First-principles data

amorphous InGaZnO4 (cooled at 270 K/ps), In atom (bonded to 5 O; 3.94 Å from the defect) at interstitial H (charge +1; as a hydroxyl; nearest metals Ga at 2.4 Å, Ga at 2.6 Å, In at 2.7 Å, In at 2.8 Å and Ga at 2.9 Å) by HSE06 on r2SCAN geometries (remark: such values missed their lab check, which had only other elements; a learned potential made the glass) → ¹¹⁵In NQCC (C_Q) 381 MHz